Computed values

1. GeTe, (11-20) film, about 13 Å thick, with Pb for the outermost Ge: DFT-r2SCAN ionization energy 4.26 eV